Calculated properties

We ran r2SCAN ΔSCF on the C$_{\mathrm{i}}$-N$_{\mathrm{i}}$ complex in 4H-silicon carbide (4H polytype, charge -1, on the C site with 4 Si at 1.89 Å, atom: N with 1 C at 1.45 Å and 2 Si at 1.65 to 1.71 Å, part of the defect) (remark: such values missed their lab check) and found that its N 1s BE shift referenced to the nitrogen-on-carbon defect with charge +1 is -2.82 eV, its initial-state term of ΔE$_B$(N 1s) (reference: N on the C site, defect charge +1) is -3.15 eV and its final-state contribution to the N 1s core-level shift relative to N on the C site in charge state +1 is 0.33 eV. When the gas-phase dissociative ionization e⁻ + TiOI → TiI⁺ + O + 2 e⁻ is calculated with ωB97M-V//ωB97X-D3(BJ) (remark: not checked against measurements), the 0 K thermochemical threshold energy is 13.78 eV. When Si(OEt)4 adsorbed on bare Si(100), with buckled dimers (p(2×2)) (coverage 0.85 per nm², intact) is calculated with RPBE-D3//r2SCAN+rVV10 (remark: the same calculation in r2SCAN+rVV10 missed its lab check; at best metastable, as a reacted form is lower in r2SCAN+rVV10), the ΔE$_{ads}$ (negative means binding) is -1.25 eV. We ran PBEsol + Landauer transport on the Σ97 (5 5 12)[1-10] symmetric tilt grain boundary in bcc W (remark: the same calculation in r2SCAN missed its lab check) and found that its area-specific resistance is 1.07 fΩ m², its mean electron reflection probability is 49.9 % and its G/A (Landauer) is 0.4654 ×10¹⁵ S/m². We ran r2SCAN+rVV10 on adsorbed CO$_2$ on clean CoSi$_2$(111) with a Si–Co–Si triple layer as the outermost layer (0.91 intact molecules per nm²) and found that its sum of the net atomic Bader charges over the adsorbate is -1.46 e and its work function shift upon adsorption is 0.08 eV. When an O vacancy near the interface of Si4O5N2 on Si(001) (0.3 Å into the amorphous Si4O5N2 from interface 1, total charge 0, reaction: Si-Si + HF → Si-F + H-Si) is calculated with r2SCAN+rVV10 (remark: one path at one site in one model; the reactants have a lower arrangement; not checked against measurements), the barrier for the forward reaction is 0.34 eV and the reaction energy is -2.31 eV. We ran r2SCAN + defect scattering theory on a Ti$_{\mathrm{Rh}}$ center in rhodium silicide (RhSi) (Pnma, #62) (remark: not checked against measurements; only the initial slope, as a whole at.% may add far less) and found that its Tr(Δρ$_0$)/(3c) (c → 0) is 260 μΩ cm per at.%, its Δρ$_0$,a/c in the dilute limit is 603 μΩ cm per at.%, its residual resistivity increase per at.% of defects along [010], dilute limit is 42.2 μΩ cm per at.% and its c-axis residual resistivity per atomic percent in the dilute limit is 135 μΩ cm per at.%. We ran HSE06 on F interstitial in amorphous In-Ga-Zn-O (In:Ga:Zn = 3:2:1) (site of a threefold-coordinated fluoride anion at charge -1, F bound to Ga at 2.00 Å and In at 2.30 and 2.51 Å, E$_F$ at the bottom of the conduction band, with respect to ½F$_2$) (remark: a learned potential made the glass; not checked against measurements; one site in one model) and found that its E$_f$ (q = -1) is -2.93 eV.